Relaxed structures from a DFT study of the reaction N2H4 → NHNH2* + H* (dissociative adsorption) on bare Ta(110)

They can include metastable forms and reference structures, such as a clean host or a free molecule. Learned potentials proposed many of the starting structures, and made any amorphous part.

A slab (H4N2Ta64), relaxed in r2SCAN+rVV10 with the first 32 atoms held:
70
Lattice="11.4097 0 0 -3.8032 10.7572 0 0 0 22.5" pbc="T T F"
Ta 0.951 1.345 6
Ta 3.803 1.345 6
Ta 6.656 1.345 6
Ta 9.508 1.345 6
Ta 0 4.034 6
Ta 2.852 4.034 6
Ta 5.705 4.034 6
Ta 8.557 4.034 6
Ta -0.951 6.723 6
Ta 1.902 6.723 6
Ta 4.754 6.723 6
Ta 7.606 6.723 6
Ta -1.902 9.412 6
Ta 0.951 9.412 6
Ta 3.803 9.412 6
Ta 6.656 9.412 6
Ta 0 0 8.329
Ta 2.852 0 8.329
Ta 5.705 0 8.329
Ta 8.557 0 8.329
Ta -0.951 2.689 8.329
Ta 1.902 2.689 8.329
Ta 4.754 2.689 8.329
Ta 7.606 2.689 8.329
Ta -1.902 5.379 8.329
Ta 0.951 5.379 8.329
Ta 3.803 5.379 8.329
Ta 6.656 5.379 8.329
Ta -2.852 8.068 8.329
Ta 0 8.068 8.329
Ta 2.852 8.068 8.329
Ta 5.705 8.068 8.329
Ta 6.651 1.342 10.643
Ta 9.513 1.347 10.643
Ta 0.002 4.027 10.642
Ta 2.842 4.036 10.648
Ta 5.697 4.032 10.647
Ta 8.553 4.025 10.631
Ta 4.747 6.727 10.646
Ta 7.613 6.719 10.645
Ta -1.892 9.411 10.647
Ta 0.949 9.42 10.642
Ta 3.807 9.421 10.631
Ta 6.663 9.415 10.648
Ta 0.954 1.341 10.652
Ta 3.8 1.348 10.651
Ta -0.94 6.726 10.674
Ta 1.89 6.721 10.674
Ta 9.462 5.357 12.837
Ta 2.898 8.091 12.836
Ta 8.561 0.004 12.885
Ta 11.388 0.006 12.895
Ta -0.934 2.696 12.893
Ta 1.898 2.703 12.897
Ta 4.776 2.684 12.893
Ta 7.603 2.685 12.886
Ta 3.796 5.365 12.868
Ta 6.646 5.375 12.89
Ta -2.846 8.082 12.867
Ta 5.714 8.071 12.892
Ta -0.947 10.745 12.895
Ta 1.884 10.752 12.894
Ta 0.913 5.315 13.051
Ta 0.036 8.133 13.051
N 0.825 6.082 15.248
N 0.128 7.366 15.248
H 1.813 6.28 15.418
H -0.86 7.169 15.419
H 0.477 5.472 15.987
H 0.477 7.977 15.987

A slab (H4N2Ta64), relaxed in r2SCAN+rVV10 with the first 32 atoms held:
70
Lattice="11.4097 0 0 -3.8032 10.7572 0 0 0 22.5" pbc="T T F"
Ta 0.951 1.345 6
Ta 3.803 1.345 6
Ta 6.656 1.345 6
Ta 9.508 1.345 6
Ta 0 4.034 6
Ta 2.852 4.034 6
Ta 5.705 4.034 6
Ta 8.557 4.034 6
Ta -0.951 6.723 6
Ta 1.902 6.723 6
Ta 4.754 6.723 6
Ta 7.606 6.723 6
Ta -1.902 9.412 6
Ta 0.951 9.412 6
Ta 3.803 9.412 6
Ta 6.656 9.412 6
Ta 0 0 8.329
Ta 2.852 0 8.329
Ta 5.705 0 8.329
Ta 8.557 0 8.329
Ta -0.951 2.689 8.329
Ta 1.902 2.689 8.329
Ta 4.754 2.689 8.329
Ta 7.606 2.689 8.329
Ta -1.902 5.379 8.329
Ta 0.951 5.379 8.329
Ta 3.803 5.379 8.329
Ta 6.656 5.379 8.329
Ta -2.852 8.068 8.329
Ta 0 8.068 8.329
Ta 2.852 8.068 8.329
Ta 5.705 8.068 8.329
Ta 0.951 1.336 10.646
Ta 3.808 1.339 10.647
Ta 9.509 1.342 10.642
Ta 6.659 1.35 10.632
Ta -0.004 4.028 10.631
Ta 2.848 4.039 10.647
Ta 5.705 4.042 10.646
Ta 8.556 4.037 10.643
Ta 4.75 6.729 10.649
Ta -1.897 9.407 10.649
Ta -0.957 6.73 10.65
Ta 1.905 6.732 10.667
Ta 7.602 6.724 10.652
Ta 0.947 9.403 10.667
Ta 3.81 9.405 10.652
Ta 6.661 9.411 10.651
Ta 5.686 0.048 12.828
Ta 0.969 5.329 12.828
Ta 11.395 0.018 12.893
Ta 1.898 2.679 12.887
Ta 4.755 2.697 12.889
Ta 7.608 2.687 12.886
Ta 10.457 2.69 12.888
Ta -1.902 5.393 12.883
Ta 3.814 5.388 12.884
Ta 6.67 5.36 12.895
Ta -2.839 8.066 12.894
Ta 5.693 8.071 12.893
Ta -0.961 10.747 12.886
Ta 4.754 10.743 12.884
Ta -0.05 8.056 13.038
Ta 2.902 8.078 13.039
N 0.727 7.851 15.231
N 2.123 8.287 15.231
H 0.723 6.851 15.436
H 2.128 9.286 15.435
H 2.656 7.81 15.96
H 0.194 8.328 15.959

A slab (H4N2Ta64), relaxed in r2SCAN+rVV10 with the first 32 atoms held:
70
Lattice="11.4097 0 0 -3.8032 10.7572 0 0 0 22.5" pbc="T T F"
Ta 0.951 1.345 6
Ta 3.803 1.345 6
Ta 6.656 1.345 6
Ta 9.508 1.345 6
Ta 0 4.034 6
Ta 2.852 4.034 6
Ta 5.705 4.034 6
Ta 8.557 4.034 6
Ta -0.951 6.723 6
Ta 1.902 6.723 6
Ta 4.754 6.723 6
Ta 7.606 6.723 6
Ta -1.902 9.412 6
Ta 0.951 9.412 6
Ta 3.803 9.412 6
Ta 6.656 9.412 6
Ta 0 0 8.329
Ta 2.852 0 8.329
Ta 5.705 0 8.329
Ta 8.557 0 8.329
Ta -0.951 2.689 8.329
Ta 1.902 2.689 8.329
Ta 4.754 2.689 8.329
Ta 7.606 2.689 8.329
Ta -1.902 5.379 8.329
Ta 0.951 5.379 8.329
Ta 3.803 5.379 8.329
Ta 6.656 5.379 8.329
Ta -2.852 8.068 8.329
Ta 0 8.068 8.329
Ta 2.852 8.068 8.329
Ta 5.705 8.068 8.329
Ta 0.942 1.346 10.647
Ta 9.501 1.346 10.641
Ta 3.804 1.35 10.646
Ta 6.666 1.358 10.621
Ta -0.006 4.036 10.637
Ta 2.852 4.034 10.644
Ta 5.711 4.032 10.637
Ta 8.557 4.034 10.65
Ta -0.961 6.71 10.62
Ta 1.9 6.718 10.646
Ta 4.763 6.722 10.647
Ta 7.614 6.722 10.641
Ta -1.904 9.41 10.657
Ta 0.951 9.412 10.711
Ta 3.806 9.416 10.657
Ta 6.656 9.413 10.653
Ta 0.002 0.014 12.893
Ta 2.802 0.043 12.864
Ta 8.547 0.002 12.9
Ta 1.88 2.694 12.894
Ta 4.731 2.718 12.885
Ta 7.592 2.67 12.891
Ta 10.444 2.697 12.881
Ta -1.887 5.398 12.892
Ta 0.972 5.353 12.885
Ta 3.825 5.374 12.894
Ta 6.67 5.372 12.881
Ta 2.905 8.027 12.863
Ta -2.842 8.066 12.899
Ta 5.704 8.054 12.893
Ta 5.736 0.09 12.952
Ta -0.032 7.977 12.955
N 0.881 10.157 14.944
N 0.98 8.685 14.957
H -0.115 10.368 15.138
H 1.975 8.475 15.153
H 0.444 8.289 15.735
H 1.412 10.567 15.719

A slab (H4N2Ta64), relaxed in r2SCAN+rVV10 with the first 32 atoms held:
70
Lattice="11.4097 0 0 -3.8032 10.7572 0 0 0 22.5" pbc="T T F"
Ta 0.951 1.345 6
Ta 3.803 1.345 6
Ta 6.656 1.345 6
Ta 9.508 1.345 6
Ta 0 4.034 6
Ta 2.852 4.034 6
Ta 5.705 4.034 6
Ta 8.557 4.034 6
Ta -0.951 6.723 6
Ta 1.902 6.723 6
Ta 4.754 6.723 6
Ta 7.606 6.723 6
Ta -1.902 9.412 6
Ta 0.951 9.412 6
Ta 3.803 9.412 6
Ta 6.656 9.412 6
Ta 0 0 8.329
Ta 2.852 0 8.329
Ta 5.705 0 8.329
Ta 8.557 0 8.329
Ta -0.951 2.689 8.329
Ta 1.902 2.689 8.329
Ta 4.754 2.689 8.329
Ta 7.606 2.689 8.329
Ta -1.902 5.379 8.329
Ta 0.951 5.379 8.329
Ta 3.803 5.379 8.329
Ta 6.656 5.379 8.329
Ta -2.852 8.068 8.329
Ta 0 8.068 8.329
Ta 2.852 8.068 8.329
Ta 5.705 8.068 8.329
Ta 0.951 1.336 10.645
Ta 3.808 1.34 10.647
Ta 9.51 1.342 10.643
Ta 6.659 1.35 10.633
Ta -0.004 4.028 10.632
Ta 2.848 4.039 10.647
Ta 5.705 4.042 10.646
Ta 8.557 4.037 10.643
Ta -0.957 6.73 10.649
Ta 4.75 6.729 10.647
Ta -1.897 9.407 10.648
Ta 1.906 6.732 10.667
Ta 7.602 6.724 10.652
Ta 0.946 9.403 10.668
Ta 3.81 9.406 10.65
Ta 6.661 9.412 10.652
Ta 5.683 0.051 12.828
Ta 0.971 5.328 12.829
Ta 11.396 0.018 12.892
Ta 1.898 2.681 12.885
Ta 4.758 2.697 12.888
Ta 7.609 2.689 12.886
Ta 10.457 2.689 12.888
Ta -1.902 5.394 12.882
Ta 3.813 5.39 12.884
Ta 6.669 5.359 12.894
Ta -2.84 8.067 12.894
Ta 5.693 8.07 12.891
Ta -0.961 10.747 12.885
Ta 4.755 10.743 12.882
Ta -0.053 8.055 13.035
Ta 2.905 8.079 13.034
N 0.729 7.849 15.226
N 2.122 8.297 15.224
H 0.733 6.85 15.434
H 2.117 9.297 15.429
H 2.659 7.826 15.953
H 0.192 8.324 15.954

A slab (H4N2Ta64), relaxed in r2SCAN+rVV10 with the first 32 atoms held:
70
Lattice="11.4097 0 0 -3.8032 10.7572 0 0 0 22.5" pbc="T T F"
Ta 0.951 1.345 6
Ta 3.803 1.345 6
Ta 6.656 1.345 6
Ta 9.508 1.345 6
Ta 0 4.034 6
Ta 2.852 4.034 6
Ta 5.705 4.034 6
Ta 8.557 4.034 6
Ta -0.951 6.723 6
Ta 1.902 6.723 6
Ta 4.754 6.723 6
Ta 7.606 6.723 6
Ta -1.902 9.412 6
Ta 0.951 9.412 6
Ta 3.803 9.412 6
Ta 6.656 9.412 6
Ta 0 0 8.329
Ta 2.852 0 8.329
Ta 5.705 0 8.329
Ta 8.557 0 8.329
Ta -0.951 2.689 8.329
Ta 1.902 2.689 8.329
Ta 4.754 2.689 8.329
Ta 7.606 2.689 8.329
Ta -1.902 5.379 8.329
Ta 0.951 5.379 8.329
Ta 3.803 5.379 8.329
Ta 6.656 5.379 8.329
Ta -2.852 8.068 8.329
Ta 0 8.068 8.329
Ta 2.852 8.068 8.329
Ta 5.705 8.068 8.329
Ta 0.951 1.348 10.644
Ta 3.799 1.339 10.642
Ta 6.658 1.344 10.644
Ta 9.513 1.347 10.635
Ta 0.009 4.034 10.632
Ta 2.847 4.021 10.622
Ta 5.708 4.036 10.648
Ta 8.567 4.037 10.641
Ta -1.913 9.418 10.644
Ta 0.941 9.413 10.645
Ta 6.654 9.426 10.626
Ta -0.954 6.727 10.651
Ta 1.901 6.718 10.655
Ta 4.745 6.724 10.721
Ta 7.601 6.735 10.652
Ta 3.8 9.415 10.65
Ta 2.808 0.028 12.894
Ta 8.524 0.042 12.864
Ta -0.929 2.697 12.875
Ta 1.92 2.719 12.888
Ta 4.767 2.658 12.881
Ta 7.64 2.686 12.883
Ta -1.889 5.363 12.888
Ta 0.961 5.406 12.901
Ta 6.731 5.363 12.854
Ta -0.04 8.107 12.891
Ta 8.545 8.077 12.911
Ta 7.588 10.744 12.882
Ta 1.877 10.753 12.882
Ta 3.824 5.24 12.986
Ta 2.811 8.083 12.975
Ta 5.721 8.138 12.963
H 1.327 7.112 13.994
N 4.277 7.635 14.57
N 4.255 6.231 14.99
H 4.271 8.231 15.395
H 5.117 5.984 15.481
H 3.468 6.065 15.619

A slab (H4N2Ta64), relaxed in r2SCAN+rVV10 with the first 32 atoms held:
70
Lattice="11.4097 0 0 -3.8032 10.7572 0 0 0 22.5" pbc="T T F"
Ta 0.951 1.345 6
Ta 3.803 1.345 6
Ta 6.656 1.345 6
Ta 9.508 1.345 6
Ta 0 4.034 6
Ta 2.852 4.034 6
Ta 5.705 4.034 6
Ta 8.557 4.034 6
Ta -0.951 6.723 6
Ta 1.902 6.723 6
Ta 4.754 6.723 6
Ta 7.606 6.723 6
Ta -1.902 9.412 6
Ta 0.951 9.412 6
Ta 3.803 9.412 6
Ta 6.656 9.412 6
Ta 0 0 8.329
Ta 2.852 0 8.329
Ta 5.705 0 8.329
Ta 8.557 0 8.329
Ta -0.951 2.689 8.329
Ta 1.902 2.689 8.329
Ta 4.754 2.689 8.329
Ta 7.606 2.689 8.329
Ta -1.902 5.379 8.329
Ta 0.951 5.379 8.329
Ta 3.803 5.379 8.329
Ta 6.656 5.379 8.329
Ta -2.852 8.068 8.329
Ta 0 8.068 8.329
Ta 2.852 8.068 8.329
Ta 5.705 8.068 8.329
Ta 3.802 1.35 10.645
Ta 6.656 1.346 10.644
Ta 0.949 1.351 10.638
Ta 9.516 1.356 10.619
Ta 0.006 4.03 10.644
Ta 2.852 4.033 10.649
Ta 8.567 4.03 10.631
Ta -0.956 6.724 10.636
Ta 1.897 6.712 10.638
Ta 7.605 6.721 10.641
Ta -1.915 9.421 10.647
Ta 6.644 9.421 10.642
Ta 5.71 4.032 10.652
Ta 4.749 6.727 10.659
Ta 0.939 9.416 10.655
Ta 3.8 9.418 10.711
Ta 5.66 0.02 12.943
Ta 11.401 0.009 12.883
Ta 2.829 0.052 12.893
Ta 1.881 2.714 12.89
Ta 4.74 2.675 12.899
Ta 7.606 2.693 12.861
Ta 10.458 2.674 12.884
Ta 3.857 5.335 12.898
Ta 0.989 5.4 12.912
Ta 6.704 5.379 12.89
Ta 9.506 5.378 12.872
Ta 5.745 8.037 12.858
Ta -0.095 8.107 12.856
Ta 8.534 8.059 12.896
Ta 8.637 0.061 12.988
Ta 2.81 7.986 12.976
H 1.258 7.126 13.974
N 2.768 9.539 14.553
N 4.092 9.996 14.976
H 2.192 9.379 15.377
H 4.6 9.25 15.456
H 7.809 0.034 15.614

A slab (H4N2Ta64), relaxed in r2SCAN+rVV10 with the first 32 atoms held:
70
Lattice="11.4097 0 0 -3.8032 10.7572 0 0 0 22.5" pbc="T T F"
Ta 0.951 1.345 6
Ta 3.803 1.345 6
Ta 6.656 1.345 6
Ta 9.508 1.345 6
Ta 0 4.034 6
Ta 2.852 4.034 6
Ta 5.705 4.034 6
Ta 8.557 4.034 6
Ta -0.951 6.723 6
Ta 1.902 6.723 6
Ta 4.754 6.723 6
Ta 7.606 6.723 6
Ta -1.902 9.412 6
Ta 0.951 9.412 6
Ta 3.803 9.412 6
Ta 6.656 9.412 6
Ta 0 0 8.329
Ta 2.852 0 8.329
Ta 5.705 0 8.329
Ta 8.557 0 8.329
Ta -0.951 2.689 8.329
Ta 1.902 2.689 8.329
Ta 4.754 2.689 8.329
Ta 7.606 2.689 8.329
Ta -1.902 5.379 8.329
Ta 0.951 5.379 8.329
Ta 3.803 5.379 8.329
Ta 6.656 5.379 8.329
Ta -2.852 8.068 8.329
Ta 0 8.068 8.329
Ta 2.852 8.068 8.329
Ta 5.705 8.068 8.329
Ta 0.941 1.341 10.64
Ta 3.801 1.343 10.648
Ta 9.499 1.345 10.633
Ta 6.66 1.358 10.622
Ta -0.006 4.031 10.635
Ta 2.849 4.035 10.644
Ta 5.709 4.039 10.642
Ta 8.557 4.031 10.646
Ta -0.949 6.711 10.627
Ta 1.905 6.721 10.65
Ta 4.763 6.723 10.645
Ta 7.618 6.717 10.645
Ta -1.895 9.401 10.653
Ta 0.96 9.412 10.721
Ta 3.804 9.418 10.656
Ta 6.66 9.408 10.651
Ta 2.78 0.017 12.855
Ta 11.397 0.016 12.886
Ta 1.868 2.692 12.881
Ta 4.74 2.721 12.882
Ta 7.588 2.658 12.886
Ta 10.438 2.681 12.876
Ta 0.983 5.336 12.864
Ta 6.699 5.348 12.895
Ta -1.883 5.393 12.883
Ta 3.828 5.384 12.882
Ta 5.745 8.028 12.888
Ta -2.841 8.058 12.91
Ta 4.746 10.73 12.903
Ta 5.684 0.138 12.986
Ta -0.016 8 12.963
Ta 2.893 8.053 12.975
H 4.38 9.022 13.994
N 1.428 8.501 14.571
N 1.457 9.904 14.991
H 1.43 7.905 15.396
H 0.599 10.155 15.485
H 2.248 10.066 15.619
